Calculated properties

- dimer-reconstructed Si(100)-(2×1) surface with each dimer atom capped by one Br, etch step (*Si)2SiBr2 + Br(g) → (*Si)SiBr3 + *Si• (Br• breaking the Si-Si back bond; once the site has reacted with 1 Br2), A = 1.18 nm² per surface cell: r2SCAN+rVV10 (remark: this method missed its lab check on barriers; includes the strain of a crowded layer; its electronic state is in doubt; one ligand starts as a bridge to another atom; other bonds change too; semilocal DFT tends to lower or remove radicals' barriers) activation energy of the reverse reaction 1.52 eV